formula, system, theory, remark, result
reaction cyclo[C(C(C)(CH2))CCC(CH2)CHCH]* → cyclo[C(CC)CCC(CH2)CHCH]* + CH2* on Ru(10-15), -, optB88-vdW//rev-vdW-DF2, not checked against measurements, ΔE_rxn (species adsorbed separately) 0.42 eV
clean molybdenum (110) surface, "reaction MoO2Cl2 → MoO2Cl* + Cl* at a full inhibitor layer of butylamine (bound by BuNH2 → C4H10N* + ½ H2; 5.9 per nm²), 1.54 nm² surface unit cell", r2SCAN+rVV10, "not checked against measurements; the inhibitors move aside, over an unknown barrier", "ΔE, separated reactants → adsorbed products -3.00 eV"